First-principles data

PbBi$_{2}$O$_{4}$ (space group Cmcm) | optB86b-vdW | magnetic moment: 0.00 μB/atom
(112) Hf$_{3}$NiPt$_{2}$ surface (space group Cmcm), no spin | r²SCAN | surface energy: 1.94 J/m2
CaNi (space group Cmcm) | r²SCAN | density: 3.76 g/cm³ | energy above competing phases: 47 meV/atom | cohesive energy: 3.43 eV/atom | states at Fermi level: 0.50 per eV per atom
RuBe3 (space group P63/mmc) | r²SCAN | formation energy: -0.33 eV/atom
ScAlGe$_{3}$O$_{9}$ (space group P$\bar{1}$) | r²SCAN | bulk modulus: 217 GPa
Mn$_{5}$Ga (space group Cmmm) | r²SCAN | formation energy: -0.10 eV/atom
H$_{2}$Si$_{2}$O$_{3}$ (space group C2) | r²SCAN+D4 | exfoliation energy: 10.8 meV/Å² | exfoliation energy without the dispersion term: 2.4 meV/Å²
BaHf$_{6}$Ta$_{2}$Sb$_{4}$S$_{24}$ (space group P$\bar{3}$1m) | a learned potential, on slabs that it relaxed and DFT didn't | mean surface energy of the equilibrium shape, from slabs that a learned potential relaxed and DFT didn't: 0.29 J/m² | share of the equilibrium shape on its main form of face, from slabs that a learned potential relaxed and DFT didn't: 41 % | flatness of the equilibrium shape, from slabs that a learned potential relaxed and DFT didn't: 2.96 | elongation of the equilibrium shape, from slabs that a learned potential relaxed and DFT didn't: 1 | sphericity of the equilibrium shape, from slabs that a learned potential relaxed and DFT didn't: 0.74
TmCuO$_{2}$ (space group P6$_{3}$/mmc) | r²SCAN (remark: 4f moments left out) | magnetic moment: 0.00 μB/atom
(0001) IrTe$_{2}$ surface (space group P$\bar{3}$m1) | r²SCAN+D4 | surface energy: 0.39 J/m2
Pt$_{2}$GaO$_{6}$ (space group P4$_{2}$/mnm) | GGA-PBEsol | shear modulus: 92 GPa | Young's modulus: 245 GPa
Ni$_{2}$RuSi$_{6}$ (space group P$\bar{3}$m1) | r²SCAN | magnetic moment: 0.00 μB/atom
Tc$_{2}$NiRu (space group Cmcm) | r²SCAN | bulk modulus: 313 GPa
Re8Te8Se8AtCl31 (space group P1) | HSE06+D3 | volume: 26.8 Å³/atom
KHf$_{2}$Se$_{4}$ (space group Cmcm) | r²SCAN+rVV10 | bulk modulus: 34 GPa
(0001) Ta$_{4}$Pt$_{2}$C$_{3}$ surface (space group P$\bar{3}$m1) | r²SCAN | surface energy: 1.29 J/m2